Formula & Space group & System & experiment & Theory & Result \\
\hline
Mn1 S7 Y4 & Cm & - & Mn1 S7 Y4 (monoclinic, Y5S7 type, C2/m): Curie-Weiss temperature = -20 K (magnetic susceptibility) & r2SCAN & Curie-Weiss temperature θCW -34 K \\
C1 Ge1 Ta1 Ti1 & P6_3mc & - & - & r2SCAN & average Bader charge of Ti 1.52 e; average Bader charge of Ta 1.44 e; average Bader charge of Ge -0.95 e; average Bader charge of C -2.01 e \\
MoRh2Zn & P4/mmm & - & - & r2SCAN & Mo-4d N(EF) per eV per Mo atom 0.84; Rh-4d N(EF) per eV per Rh atom 0.49; Zn-3d N(EF) per eV per Zn atom 0.016 \\
Br1 Cd1 S2 Sb1 & C2/m & Sb-121 Mossbauer data & - & r2SCAN & antimony isomer shift referenced to InSb -6.42 mm/s; antimony nuclear quadrupole coupling e²Qq 10.27 mm/s; Vzz(Sb) -23.4 ×10²¹ V/m²; Sb quadrupolar asymmetry parameter ηQ 0.09 \\
Ba2 Li1 Pt1 & R3m & - & - & r²SCAN+rVV10 & Ba 5p orbital occupancy per atom 6.0; normalized first moment of the occupied Ba 5p projected density of states about EF -14.27 eV; Pt 5d orbital occupancy per atom 9.5; normalized first moment of the occupied Pt 5d projected density of states about EF -2.88 eV \\
Au1 C1 Ni3 & Pm-3m & - & - & r2SCAN & Ni magnetic moment 0.27 μB; C magnetic moment 0.06 μB \\
F6 K2 Pu1 Tl1 & P2_1/c & - & - & r²SCAN+U & Pu 6d orbital occupancy per atom 1.0; DOS-weighted average of E − E_VBM over occupied Pu 6d states -5.63 eV; Pu 5f orbital occupancy per atom 5.2; DOS-weighted average of E − E_VBM over occupied Pu 5f states -0.48 eV; F 2p orbital occupancy per atom 5.6; DOS-weighted average of E − E_VBM over occupied F 2p states -5.14 eV \\
Ba6 N1 Pt1 Sb2 & P2_1/c & - & - & r²SCAN+rVV10 & Sb 5p orbital occupancy per atom 4.8; normalized first moment of the occupied Sb 5p projected density of states about EF -2.22 eV; N 2p orbital occupancy per atom 4.7; normalized first moment of the occupied N 2p projected density of states about EF -2.03 eV \\
O6 Ta1 Ti1 Y1 & P-31c & - & - & r2SCAN & distance to the convex hull 34 meV/atom; crystal binding energy relative to isolated atoms 7.21 eV/atom; theoretical density 6.14 g cm⁻³; SOC-corrected formation energy -3.452 eV/atom \\
Au1 F1 & Pnma & - & - & r²SCAN+rVV10 & K/G 2.41; longitudinal sound velocity vL 2.50 km s⁻¹; shear sound velocity 1.29 km s⁻¹; vm 1.45 km s⁻¹; Debye temperature θD 176 K; κph,min 0.47 W/m·K \\
Ba1 Er2 Te4 & Pnma & - & - & r²SCAN+rVV10 & m*_DOS (electrons) 0.49 m_e; effective DOS Nc (T = 300 K) 8.6e+18 cm^-3; splitting between the lowest and second-lowest conduction bands 0.23 eV; mh* 0.50 m_e; density of states effective mass of holes 0.78 m_e; effective density of states in the valence band at 300 K 1.7e+19 cm^-3 \\
CoSbS & Pca21 & - & - & r²SCAN+SOC & magnitude of the valence-band spin splitting 100 meV; SOC-induced conduction-band spin splitting 6 meV \\